First-principles data

| Compound | Symmetry | Functional | Bulk modulus [GPa] |
|---|---|---|---|
| LaCu$_4$Ga | F$\bar{4}$3m, #216 | r2SCAN | 104 |
| Mg$_3$Ni$_6$Si$_2$ | Im$\bar{3}$m, #229 | r2SCAN | 112 |
| Mn$_3$In$_2$F$_8$ | C2/m, #12 | r2SCAN+U+rVV10 | 20 |
| Sc$_2$Ge | P4/nmm, #129 | r2SCAN | 83 |
| Ta$_3$B$_2$ | P4/mbm, #127 | r2SCAN | 272 |
| Na$_3$Ca$_3$AlAs$_4$ | P6$_3$mc, #186 | r2SCAN+rVV10 | 42 |
| Ba$_4$Au$_3$In | Pmm2, #25 | r2SCAN | 29 |
| NbRh5Ge | P4/mmm | r2SCAN | 233 |
| TiPdAuZn | F-43m | r2SCAN | 160 |
| CaP$_2$N$_4$ | Cc, #9 | r2SCAN | 121 |
| Ti$_5$MoZn$_4$ | P4/mmm, #123 | r2SCAN | 125 |
| La$_2$GaAl$_3$ | Fmmm, #69 | r2SCAN | 66 |
| C20H16N2O8 | P-1 | r2SCAN+rVV10 | 14 |
| orthorhombic NH₄F·NH₃ | Pca2₁, No. 29 | r2SCAN+rVV10 | 24 |
| MnCo8 | I4/mmm | r2SCAN | 195 |
| Zr$_3$PdPt$_2$In$_3$ | P$\bar{6}$2m, #189 | r2SCAN | 147 |